Computed values

orthorhombic Sr3Al2N4 [Pnna, No. 52], point defect H_i / r²SCAN+rVV10, against HSE06's band edges / formation energy of interstitial H⁺ at the valence-band top -0.98 eV
Ga3AlP4 [I-42m], Si on P's site / r²SCAN, against HSE06's band edges / defect's deepest level, from the nearer band edge 0.30 eV / dopant acceptor level above the valence-band top 0.30 eV
orthorhombic YWB4 [Pbam, No. 55] / r²SCAN+rVV10 / shear modulus 209 GPa / Young's modulus 482 GPa
tetragonal Ga4SnSb2Te [I-42m, No. 121] / HSE06 with spin-orbit coupling / excess of the least direct gap over the band gap by HSE06 with spin-orbit coupling 0.00 eV / narrowing of HSE06's band gap by spin-orbit coupling 0.23 eV
orthorhombic Ba3Bi5 [Fdd2, No. 43] / PBEsol / density 8.05 g/cm³ / energy above competing phases -1 meV/atom / states at Fermi level 0.46 per eV per atom
TlCu2TaS4 [Ama2] / r2SCAN / density-of-states mass of the electrons 3.32 mₑ / density-of-states mass of the holes 2.55 mₑ / electrons' least distance to the next band, among the states near their edge 0.00 eV / electron mass in the lightest direction 0.99 mₑ / electron mass in the heaviest direction 2.79 mₑ / distance from the electrons' edge to the other spin's 0.00 eV
orthorhombic ScGeSe3 [Cmc21, No. 36] / r²SCAN+rVV10 / net moment 0.00 μB per atom
tetragonal Sr2PoTe [P4/nmm, No. 129] / r2SCAN / energy of formation -1.91 eV per atom
monoclinic TiTaMo [C2/m, No. 12], (20-1) slab / r²SCAN+rVV10 / work function 4.70 eV
monoclinic Ag2ZnSiO4 [Pc, No. 7] / HSE06 / calculated band gap 2.24 eV
triclinic PbZnC8O8N12H20Cl4 [P-1, No. 2] / HSE06+D3 / calculated least direct gap 5.29 eV / calculated band gap with spin-orbit coupling 4.85 eV / density 2.35 g/cm³ / energy above competing phases 31 meV/atom
A15 Nb3In, (111) slab / r2SCAN / work function 3.91 eV
rhombohedral Sc2PTe [R-3m, No. 166], (10-14) slab / r2SCAN / work function 3.55 eV
eulytine-type BGO, (110) slab / r2SCAN / surface energy 0.77 J/m²
cubic Sc3GaO [Pm-3m, No. 221], (221) slab / r2SCAN (remark: perhaps lowered by a distortion) / surface energy 1.45 J/m²
V7Mo [R-3m] / r2SCAN / volume 13.6 Å³ per atom
ScCu4Al [Cmmm] / r2SCAN / bulk modulus 127 GPa
triclinic Sr24W7SeO48 [P-1, No. 2] / r²SCANh / net moment 0.00 μB per atom
cubic Sc4RuCu3 [Im-3m, No. 229] / r2SCAN / energy of formation -0.36 eV per atom
zinc-blende magnesium selenide, start: r²SCAN / G0W0@r²SCAN / least direct gap by G0W0 from r2SCAN 4.63 eV / excess of the least direct gap over the band gap by G0W0 from r2SCAN 0.00 eV [experimental value: band gap = 4.0 eV (zincblende)]
cubic CaCd3S4 [P-43m, No. 215] / HSE06 / calculated band gap 2.73 eV
orthorhombic Rh2Sb [Pnma, No. 62] / r2SCAN / energy of formation -0.36 eV per atom
Mn5Ir [Cmmm], (131) surface, slab: large / learned potential, on a structure that it relaxed and DFT didn't / adsorption energy of H by a learned potential, on a structure that it relaxed and DFT didn't -0.56 eV / adsorption energy of CO by a learned potential, on a structure that it relaxed and DFT didn't -1.757 eV / adsorption energy of H less that of CO by a learned potential, on a structure that it relaxed and DFT didn't 1.20 eV
triclinic Zr7N8 [P-1, No. 2] / r2SCAN / shear modulus 154 GPa / Young's modulus 378 GPa